Calculated properties

Crystal & Case & Method & Remark & Result \\
\hline
indium zinc oxide (amorphous, 1 In per 3 Zn) & O atom (bonded to 4 Zn; 2.65 Å from the defect) at interstitial H (charge +1; as a hydroxyl; nearest metals Zn at 2.3 Å, Zn at 2.4 Å, Zn at 2.4 Å, Zn at 2.6 Å and Zn at 2.6 Å) & HSE06 on r2SCAN geometries & such values missed their lab check; a learned potential made the glass & nuclear quadrupole coupling constant C_Q of ¹⁷O 3.97 MHz \\
bare NiAl(110) surface & surface Ni atom (bonded to 6 Al and 3 Ni, and to C and Ni of the adsorbate; level with the adsorbate-free surface's top heavy atom; one of 2 alike) beside intact adsorbed Ni(CO)4, surface coverage 1.08 nm⁻² & r2SCAN+rVV10 & partly dissociated, with a bond stretched by over 18%; at best metastable, as a reacted form is lower & smallest bond length d(Ni–Al) 2.42 Å; longest Ni-Al bond distance 2.67 Å; shortest Ni–Ni bond length 2.66 Å; max. Ni-Ni bond distance 2.88 Å; bond length between surface Ni and adsorbate C 1.78 Å; Ni–Ni_ads bond length 2.51 Å \\
amorphous HfO₂ with 6.7×10¹⁴ F atoms/cm² & reaction Hf* + 4 F* + Si(CH3)3(OCH3)(g) → Hf vacancy + HfF3(OCH3)(g) + SiF(CH3)3(g) at a top Hf atom (originally bonded to 5 F and 1 O), surface unit cell of 1.19 nm² & rev-vdW-DF2//r2SCAN+rVV10 & r2SCAN+rVV10 missed its lab check on which materials etch; one patch of a glass that a learned potential made; the surface is metastable, as it has a lower form & energy change of the overall reaction per etched atom 3.24 eV \\
Ga dangling bond (backed by two As and one O) with Si in place of the Ga near the interface of Al2O3 on cation-terminated In0.5Ga0.5As(001) & d = 0.4 Å into In₀.₅Ga₀.₅As, measured from interface 1 (Al₂O₃ on the upper, cation-terminated (001) face of In₀.₅Ga₀.₅As) & HISS & one site in one model; one charge is only metastable; a nearby site is lower; a lower state of another sort isn't counted; the same calculation in HSE06 missed its lab check & 0/-2 trap level above the In₀.₅Ga₀.₅As valence band edge 1.73 eV \\